## amorphous SiO2 with 4.1 OH per nm², (ethylcyclopentadienyl)(pyrrolyl)ruthenium adsorbed, 1.45 nm² cell, gas at 10 Pa
transition-state theory on rev-vdW-DF2//r2SCAN+rVV10 results
remark: not checked against measurements; one patch of a glass that a learned potential made; the slab has a lower form
log10 of the equilibrium fractional coverage by the intact molecule, ignoring reactions (250 °C): -1.6

## clean (110) facet of W, reaction Hf(MeCp)2Me2 → HfC13H15* + H* + H* + CH3* (in which further bonds part too; Hf(MeCp)2Me2 = dimethylbis(methylcyclopentadienyl)hafnium), 1.13 nm² supercell, gas pressure 10 Pa
transition-state theory on rev-vdW-DF2//r2SCAN+rVV10 results
remark: this method missed its lab check on sticking probabilities; a higher saddle may lie on the way; crowded by its periodic images; other bonds change too; the adsorbed molecule has a nearly broken bond; with estimated vibrations
Arrhenius activation energy of the reaction from the adsorbed state (250 °C): 0.10 eV
log10 of the rate constant of the reaction from the adsorbed state in s⁻¹ (250 °C): 12.4

## the aqueous reaction Si(CH3)2(OSiH3)2 + HF → SiF(CH3)2(OSiH3) + SiH3(OH), undissociated molecules at 1 mol/L in pure water, no explicit solvent
ωB97M-V/C-PCM//B3LYP-D4 results
remark: checked against only a few measurements
Gibbs energy of reaction at 25 °C: -30.3 kJ/mol

## LaCu2Sn2 (space group P4/nmm), DFT-r2SCAN optimised crystal structure
PBEsol + Boltzmann transport with a constant mean free path results
remark: not checked against measurements
transverse orbital magnetoresistance Δρ/ρ (averaged over three axes, with field times mean free path at 100 T nm): 4.4 %
transverse orbital magnetoresistance Δρ/ρ (averaged over three axes, with field times mean free path at 1000 T nm): 76 %
longitudinal orbital magnetoresistance Δρ/ρ (averaged over three axes, with field times mean free path at 100 T nm): 2.3 %
longitudinal orbital magnetoresistance Δρ/ρ (averaged over three axes, with field times mean free path at 1000 T nm): 30 %